[r²SCAN] YCu3Al4O12 in Im-3: shear modulus G = 153 GPa, tensile modulus = 377 GPa
[r²SCAN] MoReB in P4/mbm, tetragonal: shear modulus G = 171 GPa, tensile modulus = 441 GPa
[r²SCAN] FeNiB2 in Pmc21, orthorhombic: shear modulus G = 130 GPa, tensile modulus = 329 GPa
[r²SCAN] Ti3In in Pm-3m, cubic: shear modulus G = 42 GPa, tensile modulus = 111 GPa